Task: estimate the PBEsol at r²SCAN's lattice result for N on O's site next to W on Hf's site in HfZrO4 in Pc (polar orthorhombic phase, Hf and Zr in alternate (001) planes, charge +1, at a 3-fold site of O, C1 symmetry).
Answer: N-W bond distance at the defect site 1.770 Å

Task: estimate the PBE0-D3(BJ)//ωB97X-D3(BJ) result for electron attachment to an isolated BCl₂(NCO) molecule with dissociation into neutral BCl₂ and the NCO⁻ anion (remark: not checked against measurements).
Answer: thermochemical threshold Eth(0 K) 2.21 eV